At the DD-PBE0 level, monoclinic Cs₂K₃NaH₄F₂ [C2] (+0.5% equibiaxial strain in (001)) shows a computed band gap of 6.1 eV.

According to DFT-r2SCAN, tetragonal CaYRh₂ [P4/mmm] has a resistivity from phonons at 300 K (in the basal plane) of 3.908 μΩ cm, a resistivity from phonons at 300 K (along c) of 3.888 μΩ cm, an electron-phonon coupling constant λ of 0.115 and an electrons' mean free path at 300 K of 34.19 nm.

According to SG4, orthorhombic SbNbO₄ [Cmc2₁] (-1.6% equibiaxial strain in (001)) has an energy relative to the unstrained cell of 5.184 meV/atom and a mean in-plane stress, positive in tension of -3.629 GPa.

At the optB88-vdW level, tetragonal Sr₂Ag [I4/mcm] (remark: doubtful: it includes the strain energy of another functional's geometry) shows a formation energy of -0.3 eV/atom.

At the LDA+SOC level, cubic Hg₃SbS₄ [P-43m] shows a density of states within about 0.2 eV of the Fermi level of 0.590 states/eV per atom.

At the DFT-r2SCAN level, tetragonal MgAg₂Sn [P4/mmm] (remark: doubtful) shows a mean Fermi velocity of 10.55 10⁵ m/s.

According to MACE-MPA-0 (machine-learned potential), trigonal LaSc₂NC₂ [P-3m1] (with the lattice vectors of LaSc₂NO₂) has a lowest optical phonon at the zone centre (negative if imaginary) of 103.4 cm⁻¹.

According to DFT-HSE06, orthorhombic ZrSi₂C₃ [Imm2] (uniaxially strained by +3% along [010], zero transverse strain) has a mean distance to the nearest neighbour of 1.950 Å, a shortest distance from C to its first shell of neighbours of 1.897 Å and a longest distance from C to its first shell of neighbours of 2.155 Å.

According to SevenNet-0+D3(BJ) (machine-learned potential), cubic Be₃ZnTe₄ [P-43m] has a volume of 23 Å³/atom.

At the DFT-HSE06 level, orthorhombic Zr₂NbCo₂ [Immm] (remark: without LO-TO splitting) shows a highest zone-center phonon of 252 cm-1.

According to DFT-HSE06, monoclinic SiGeO₄ [Cc] (+0.8% equibiaxial strain in (001)) has a computed smallest direct gap of 6.650 eV.

At the DFT (LDA) level, tetragonal Sb₄AlNAs₄ [I-4] (ε_[110] = +1%, uniaxial) (remark: without LO-TO splitting) shows a highest zone-center phonon of 390 cm-1.

At the LDA+U level, LiFeF6 [R-3] (+5.4% shear strain between [0001] and [11-20]) (remark: doubtful: it relaxed to a cell whose proportions differ from the given one's by over 8%) shows a lowest optical phonon at the zone centre (negative if imaginary) of 147.8 cm⁻¹.

According to v2-sregTM, monoclinic Ra₂YBiO₆ [C2/m] (remark: doubtful) has a hole mass (harmonic mean over directions) of 1.520 m_e.

At the DFT-r2SCAN level, La3CuN3 [P4/mmm] shows a density of states within about 0.2 eV of the Fermi level of 0.203 states/eV per atom.

According to PBEsol+D3, ZnSb2S [R3m] has a bulk modulus of 46 GPa.

At the DFT-r2SCAN level, cubic Ag₂LaCu [F-43m] shows a volume of 21 Å³/atom.

At the DFT-r2SCAN level, tetragonal TaSbO₅ [P4/n] shows a volume of 13 Å³/atom.

At the DFT-r2SCAN level, rhombohedral Mg₃CdSTe₃ [R3m] shows a density of 4.007 g/cm³, a mean distance to the nearest neighbour of 2.624 Å, a lattice constant a of 8.904 Å, a lattice constant c of 10.87 Å and a mean distance from the Cd site to its 4 nearest neighbours of 2.774 Å.

At the DD-PBE0 level, monoclinic CaMgIn₄O₈ [Pm] shows a computed band gap of 4.0 eV.

According to DFT-PBEsol, tetragonal Sr₅CaMg₂Ag₄ [I4/mmm] (with the lattice vectors of BaSr₅Mg₂Ag₄) has a density of states within about 0.4 eV of the Fermi level of 0.780 states/eV per atom.

According to DFT (LDA), cubic CsKRbIrH₆ [F-43m] has a formation energy of -0.5 eV/atom.

According to DFT-PBEsol, orthorhombic HfZr₂Rh₆Ga₃ [Immm] (pressurized to 7.5 GPa) has a lowest optical phonon at the zone centre (negative if imaginary) of 104.5 cm⁻¹.

At the DFT-HSE06 level, orthorhombic In₃AlAs₃Sb [Pmm2] shows a lowest optical phonon at the zone centre (negative if imaginary) of 53.44 cm⁻¹.

At the SCAN level, BaGa2Se4 [I4/m] (remark: doubtful: it includes the strain energy of another functional's geometry) shows a formation energy of -1.1 eV/atom.

At the DFT-r2SCAN level, SrRhO6I [P312] shows a computed band gap of 2.1 eV.

According to HSE06+D3, beta-GaSe [P63/mmc] (+2% biaxial strain in the (10-10) plane, other dimensions held) has a mean distance to the nearest neighbour of 2.458 Å, a shortest distance from Ga to its first shell of neighbours of 2.454 Å and a longest distance from Ga to its first shell of neighbours of 2.475 Å.

At the DFT-PBEsol level, tetragonal Be₂SSe [P-4m2] (pressurized to 4.5 GPa) (remark: without LO-TO splitting) shows a highest zone-center phonon of 663 cm-1.

At the DFT-PBEsol level, triclinic RbTaOI₃Br [P1] (remark: doubtful: it includes the strain energy of another functional's geometry) shows an energy of mixing from RbTaOBr4 and RbTaOI4 in the C2 structure of -0.643 meV/atom.

At the r²SCAN+rVV10 level, tetragonal Sc₃PdN [I4/mcm] shows a density of states within about 0.2 eV of the Fermi level of 0.968 states/eV per atom.

At the DFT (LDA) level, tetragonal Cd₂SnSiAs₄ [I-42m] (ε_[100] = +1.2%, uniaxial) shows a density of states within about 0.2 eV of the Fermi level of 0.098 states/eV per atom, an energy relative to the unstrained cell of 0.559 meV/atom and a uniaxial stress, positive in tension of 0.580 GPa.

According to DFT-PBEsol, tetragonal Ru₃GeSi₂ [P4/mmm] has a bulk modulus of 263 GPa.